rev-vdW-DF2 gives CH2C(CH)CH2 adsorbed on Ru(0001) a shortest bond from adsorbate C to surface Ru of 2.02 Å, a longest C-H bond length within the adsorbate of 1.14 Å and a longest C-C bond length within the adsorbate of 1.47 Å.
vdW-DF2 predicts that CO on unpassivated RuAl(110) (molecular adsorption, coverage 1.00 nm⁻²) has a shortest bond from adsorbate C to surface Ru of 1.92 Å.